At the RPBE//r2SCAN+rVV10 level, the reaction PH3(g) → PH2* + H* (dissociative adsorption; PH2 goes to the Ga atom and H to the As atom) at two top atoms that face each other across a trough (bare Ga and bare As) on clean GaAs (110) (1.35 nm² cell) (remark: not checked against measurements) shows a reactant adsorption energy (negative if bound) of -0.18 eV and an energy change on going from the separated reactants to the product of 0.31 eV.

According to RPBE//r2SCAN+rVV10, the etch step (*Ge)3Ge(OCH3) + H2O(g) → (*Ge)2Ge(OCH3)(OH) + *GeH (H2O breaking the Ge-Ge back bond) on Ge(111) with a single hydrogen atom chemisorbed on each first-layer germanium atom (1.25 nm² cell) (remark: not checked against measurements) has an E_ads of the reactant (negative if bound) of -0.07 eV and an E_rxn (product minus isolated reactants) of 1.29 eV.

According to HSE06-D3(BJ)//r2SCAN+rVV10, the ligand transfer F* + SOCl2 → Cl* + SOFCl, which hands Cl to a top In atom (originally bonded to 6 F) on InF3(01-12) (1.17 nm² cell) (remark: not checked against measurements) has a reactant adsorption energy before reaction (negative means binding) of -0.60 eV, a reaction energy at infinite separation of both reactants and products of -0.46 eV, an energy of reaction from the isolated reactants to the adsorbed products, without desorption of -0.56 eV and a desorption energy (E_des) of the gas-phase product of 0.10 eV.

At the HSE06-D3(BJ)//r2SCAN+rVV10 with a ωB97M-V cluster correction level, the reaction O-SnCl3* + H2O → O-SnCl2(OH)* + HCl (co-reactant's ligand exchange; following O-H* + SnCl4 → O-SnCl3* + HCl; the grafted Sn is bonded to one O of the surface) on α-cristobalite SiO2(101) surface with 4.9 single silanol groups/nm² (1.63 nm² cell) (remark: not checked against measurements) shows an E_ads before reaction (negative = bound) of -1.02 eV, an energy of reaction ΔEr (reactants and products both separated) of 0.41 eV, an E(adsorbed products before desorption) − E(separated reactants) of -0.03 eV and a desorption energy E_des of the gaseous product of 0.43 eV.

According to RPBE//r2SCAN+rVV10, the reaction O-H* + TiCp2Me2 → O-Ti(C5H5)2Me* + CH4 (first ligand exchange) on hydroxylated anatase TiO2(001) (4.7 terminal OH nm⁻²) (1.28 nm² cell) (remark: not checked against measurements) has a reactant adsorption energy (negative if bound) of 0.22 eV, an E_rxn (separated products vs. separated reactants) of -1.22 eV, an energy of reaction from isolated reactants to adsorbed products, before any product desorbs of -1.11 eV and an E_des of the gaseous product of -0.11 eV.

At the rev-vdW-DF2//r2SCAN+rVV10 level, the reaction N2H4 → NHNH2* + H* (dissociative adsorption) on Cu(100) clean surface (1.01 nm² cell) (remark: not checked against measurements) shows a reactant adsorption energy (negative if bound) of -0.98 eV and an energy change on going from the separated reactants to the product of -0.83 eV.

According to r2SCAN+rVV10, the reaction Ga(C2H5)3(g) → Ga(C2H5)2* + C2H5* (dissociative adsorption; Ga(C2H5)2 goes to the Si rest atom and C2H5 to the Si adatom) at an adatom and the nearest rest atom (bare Si and bare Si) on clean adatom-covered Si(111)-(2×2) surface (1.54 nm² cell) (remark: not checked against measurements) has a reactant adsorption energy (negative if bound) of -1.38 eV and an energy change on going from the separated reactants to the product of -2.79 eV.

According to RPBE//r2SCAN+rVV10, the reaction SiH2Cl2(g) → SiH2Cl* + Cl* (dissociative adsorption; SiH2Cl goes to the N atom and Cl to the Al atom) at two bonded surface atoms (bare Al and bare N) on bare AlN(10-10) (1.23 nm² cell) (remark: not checked against measurements) has an E_ads before reaction (negative = bound) of -2.67 eV.

At the rev-vdW-DF2//r2SCAN+rVV10 level, the reaction InCH3(g) + NH2* → NH(InH(CH3))* (insertion in a surface bond) at a surface In atom on InN(0001) with H background coverage around the reaction site (H on three top atoms in four, a neighbouring In bears H, 1.30 nm² cell) (remark: not checked against measurements; the surface rearranged as it relaxed) shows a reactant adsorption energy (negative if bound) of -2.23 eV and an energy change on going from the separated reactants to the product of -0.65 eV.

At the rev-vdW-DF2//r2SCAN+rVV10 level, the reaction N-H* + ZnMe2 → N-ZnMe* + CH4 (first ligand exchange) on β-Si3N4(0001) functionalized with 6.0 NH2 and 6.0 NH per square nanometer (1.50 nm² cell) (remark: not checked against measurements) shows an E_ads before reaction (negative = bound) of -0.42 eV, an energy of reaction ΔEr (reactants and products both separated) of -0.73 eV, a ΔE from infinitely separated reactants to infinitely separated products for the best of the sites tested of -0.82 eV, an E(adsorbed products before desorption) − E(separated reactants) of -0.87 eV and a desorption energy E_des of the gaseous product of 0.14 eV.

At the RPBE//r2SCAN+rVV10 level, the reaction O-H* + SiH3(NiPr2) → O-SiH3* + HNiPr2 (first ligand exchange) on hydroxylated monoclinic HfO2(-111), with 2.3 terminal OH and 2.3 bridging OH per nm² (1.31 nm² cell) (remark: not checked against measurements) shows a reactant adsorption energy (negative if bound) of 0.42 eV, an E_rxn (separated products vs. separated reactants) of -0.69 eV and an E_rxn at the most stable site found (separated products vs. separated reactants) of -0.34 eV.

At the rev-vdW-DF2//r2SCAN+rVV10 level, the ligand transfer F* + GaCl3 → Cl* + GaFCl2, which hands Cl to a top Al atom (originally bonded to 4 F and 2 O) on AlOF in amorphous form (1.39 nm² cell) (remark: not checked against measurements; one site of one small amorphous model; the starting site has a lower form) shows a reactant adsorption energy before reaction (negative means binding) of -1.16 eV and a reaction energy at infinite separation of both reactants and products of 0.66 eV.